Crystal & Symmetry & Theory & Result & experiment \\
\hline
Ta3Te5 & P21/m, no. 11 & r2SCAN+rVV10 & E_form -0.4 eV/atom & - \\
SiP2O7 & C2/c & a learned potential, harmonic, on a structure that the potential relaxed and DFT didn't & minimum optical mode frequency at Γ from a machine-learning force field (MLFF, imaginary modes negative) 139 cm^-1; MLIP highest zone-center phonon frequency without the non-analytical correction 1322 cm^-1; minimum phonon frequency over cell-doubling q-points with a machine-learned interatomic potential (negative values denote imaginary frequencies) 102 cm^-1; largest imaginary phonon frequency from a machine-learning potential (given as negative, 0 if none) 0 cm^-1; MLIP maximum phonon frequency 1360 cm^-1; average vibrational frequency calculated with a machine-learned force field 604 cm^-1 & SiP2O7 (cubic, Pa-3): highest zone-centre phonon = 1234 cm⁻¹ (polycrystal, Ag mode, Raman spectroscopy) \\